Calculated properties

## tetragonal Nb4W5 in I4/mmm, #139
r²SCAN, from the optical spectrum results
Drude plasma energy ħω_p: 6.80 eV

## Zr5Cu6 in Cmmm
r²SCAN, from the optical spectrum results
Drude plasma energy ħω_p: 2.77 eV

## cubic Co2TiGe in F-43m, #216
r²SCAN, from the optical spectrum results
Drude plasma energy ħω_p: 1.88 eV

## Sc4AsTe3 in Cmmm
r²SCAN+rVV10, from the optical spectrum results
Drude plasma energy ħω_p: 3.03 eV

## kotulskite (PdTe), wavelength: 800, thickness: 10
PBEsol, from the optical spectrum results
Drude plasma energy ħω_p: 5.93 eV

## tetragonal LaCu4GeP2 in P4/nmm, #129
r²SCAN, from the optical spectrum results
Drude plasma energy ħω_p: 4.55 eV

## tetragonal PrNi2Bi2 in P4/nmm, #129
r²SCAN, from the optical spectrum results
Drude plasma energy ħω_p: 3.81 eV

## orthorhombic TiV2Mn in Immm, #71
r²SCAN, from the optical spectrum results
Drude plasma energy ħω_p: 4.82 eV